Computed values

SnZnN₂(112̄0) slab [P6̄m2, hexagonal], 7.4 Å thick layer / DFT-PBE / surface energy σ 0.86 J m⁻²
ScAl5N6 [C2/m], (010) surface, 13.2 Å film / DFT-r2SCAN / surface energy σ 3.71 J m⁻²
rock-salt PbSe(110) slab [Fm3̄m, cubic], 10.7 Å thick layer / DFT-r2SCAN (remark: doubtful: it includes the strain energy of another functional's geometry) / surface energy σ 0.47 J m⁻²
FeMoCsP₂(100) slab [I4̄m2, tetragonal], 3.9 Å thick layer / DFT-PBE (remark: doubtful) / surface energy σ 0.91 J m⁻²